| Crystal | Space group | System | experimental value | Theory | Remark | Result |
|---|---|---|---|---|---|---|
| w-BN | - | biaxially strained by +1% in the (10-10) plane | - | PBEsol | - | minimum optical phonon frequency ω_min at the Γ point (imaginary modes negative) 465.7 1/cm |
| tetragonal CeAsO | P4/nmm, tetragonal | - | - | PBE | - | volume per atom 17.5 Å^3/atom |
| trigonal MgZnO2 | P3m1, trigonal | uniaxial [0001] strain of +3.6%, laterally clamped | Mg0.5Zn0.5O (alloy): band gap = 4.5 eV (film) | GW (G0W0 from PBE) | - | calculated VBM–CBM gap 3.20 eV |
| rhombohedral ReSSe | R3m, rhombohedral | - | - | LDA | - | DOS within ~0.2 eV of E_F 0.682 states/eV per atom; mean Fermi speed 3.564 10⁵ m/s |
| orthorhombic Fe2CoNi | Pmmm, orthorhombic | uniaxial [010] strain of -1% | - | PBEsol | - | lattice parameter a 2.502 Å; b-axis lattice constant 3.463 Å; cell length c 5.031 Å; D_calc 8.738 g/cm³; mean nearest-neighbour distance 2.477 Å; minimum first-shell distance around Co 2.476 Å |
| orthorhombic PtNi2GaAl2 | Cmmm, orthorhombic | - | - | PBEsol | - | density of states at the Fermi energy 0.378 states/eV per atom |
| Mo2SSe3 | P-6m2 | - | - | HSE06@PBE | - | calculated VBM–CBM gap 0.87 eV |
| Cr3Ni3B2 | P21 | - | - | PBE | - | volume per atom 9.9 Å^3/atom |
| cubic TiLi2Al | Fm-3m, cubic | - | - | PBEsol | - | minimum optical phonon frequency ω_min at the Γ point (imaginary modes negative) 240.3 1/cm |
| Mg4As2Se | P4/mmm | - | - | PET-OMat-S (machine-learned potential) | - | elastic stiffness coefficient c11 96.85 GPa; elastic stiffness coefficient c12 16.74 GPa; elastic stiffness coefficient c13 19.13 GPa; elastic stiffness coefficient c33 123.6 GPa; elastic stiffness coefficient c44 29.14 GPa |
| rutile GeO2 | P42/mnm, tetragonal | starting from the rutile prototype | optical gap = 5.35 eV (rutile, direct-allowed transition) | GW (G0W0 from PBE) | - | calculated lowest direct bandgap 3.296 eV |
| Ca2CdSnCl8 | P4mm | - | - | PET-MAD-S 1.6+D3(BJ) (machine-learned potential) | without LO-TO splitting | ω_max(Γ) 326 1/cm |
| rhombohedral Hf4TiC2N3 | R3m, rhombohedral | uniaxial [0001] strain of +0.75% | - | r2SCAN | - | volume per atom 11.6 Å^3/atom |
| Ag2LiScF6 | Fm-3m | at 6 GPa | - | PBE | doubtful | directional harmonic mean hole mass ⟨1/m_h*⟩⁻¹ 2.637 m₀ |
| Ba2NiOF5 | C2/c | - | - | PBE+U | - | magnetic moment per atom 0.11 μ_B/atom |
| Ga2Sb2S3Te3 | - | isolated sheet, keeping the Sc2Sb2S3Te3 lattice | - | HSEsol | doubtful | E_vac − E_VBM 5.44 eV |
| tetragonal CsPbIF2 | P4/mmm, tetragonal | - | - | AM05 | - | K_0 30 GPa |
| rhombohedral In2Ga3N5 | R3m, rhombohedral | - | - | PET-OMat-S+D3(BJ) (machine-learned potential) | - | elastic stiffness coefficient c44 67.71 GPa; ν_VRH 0.274; hardness (Vickers, empirical estimate) 11.92 GPa; longitudinal wave speed c_L in a polycrystal 6.287 km/s; polycrystalline shear wave velocity 3.509 km/s; Debye characteristic temperature from elastic data 492.4 K |
| wurtzite BP | P63mc, hexagonal | - | BP (F-43m): shear modulus = 136 GPa, Young's modulus = 324 GPa | PBE | - | directional harmonic mean hole mass ⟨1/m_h*⟩⁻¹ 0.363 m₀; VRH shear modulus G 163.0 GPa; Young's modulus (Voigt–Reuss–Hill average) 366.4 GPa; elastic stiffness coefficient c11 402.9 GPa; elastic stiffness coefficient c12 56.79 GPa |
| cubic YNbFe4 | F-43m, cubic | - | - | PET-OMat-S (machine-learned potential) | - | formation energy from the elements -0.03 eV/atom |
| orthorhombic CaCuOS | Pmmm, orthorhombic | at p = 20 GPa | - | MACE-MPA-0 (machine-learned potential) | - | volume per atom 13.6 Å^3/atom |
| rhombohedral Mo2Ru3 | R-3m, rhombohedral | biaxially strained by -2% in the (10-10) plane | - | SevenNet-0 (machine-learned potential) | - | total energy per atom referenced to zero strain 6.007 meV atom⁻¹; average in-plane stress (tensile positive) -4.917 GPa |
| WMoO6 | P4cc | - | - | PBEsol | - | lattice parameter a 5.212 Å; cell length c 7.932 Å; D_calc 5.791 g/cm³; mean nearest-neighbour distance 1.817 Å; minimum first-shell distance around Mo 1.717 Å; longest Mo bond length in the first coordination shell 1.893 Å |
| monoclinic NaLi5Mn3F18 | C2, monoclinic | - | - | PBE+U | - | volume per atom 11.6 Å^3/atom |
| orthorhombic HfSn2SiO8 | Cmm2, orthorhombic | uniaxial [010] strain of -2.25% | - | LDA | - | directional harmonic mean hole mass ⟨1/m_h*⟩⁻¹ 1.663 m₀ |
| TlBiSeTe | R3m | - | - | PET-MAD-S 1.6 (machine-learned potential) | - | volume per atom 33.0 Å^3/atom |
| tetragonal TiTa3O8 | P4/mmm, tetragonal | - | - | PBE | - | volume per atom 10.3 Å^3/atom |
| SnPbGe2 | P-4m2 | - | - | PBE | - | calculated VBM–CBM gap 0.00 eV |
| hexagonal TaTe2 | P63/mmc, hexagonal | - | - | r2SCAN | - | DOS within ~0.2 eV of E_F 0.870 states/eV per atom |
| Hf4Ni3P8 | P-4m2 | on the lattice of Ti4Ni3P8 | - | PBEsol | - | DOS within ~0.4 eV of E_F 0.342 states/eV per atom |
| tetragonal Sr2TiNbO6 | P4/mmm, tetragonal | uniaxial [110] strain of +2.4%, laterally clamped | - | PBEsol | - | DOS within ~0.2 eV of E_F 0.198 states/eV per atom; total energy per atom referenced to zero strain 6.418 meV atom⁻¹; applied uniaxial stress (σ > 0 for tension) 7.144 GPa |
| Ba2ZrTiO6 | P4/mmm | - | - | LDA | - | volume per atom 13.2 Å^3/atom |